DFT results

methylated a-SiO₂ (SiOCH model) with 2.8 Si-CH₃ and 1.4 OH per nm², reaction [C2H3O2]* + Ru(chd)(CO)3 → [C2H3O2]Ru(chd)(CO)2* + CO (Ru(chd)(CO)3 = tricarbonyl(1,3-cyclohexadiene)ruthenium) at a full inhibitor layer of acetic acid (bound by AcOH + OH* → C2H3O2* + H2O; 0.7 per nm²), slab cell with a surface area of 1.45 nm²
functional: r²SCAN+rVV10
remark: an unconfirmed saddle; one patch of a glass that a learned potential made; the slab may have a lower form
Bader charge of the reacting O atom at the transition state: -1.23 e
Bader charge of the reacting Ru atom at the transition state: 0.82 e
Bader charge of the reacting C atom at the transition state: 1.15 e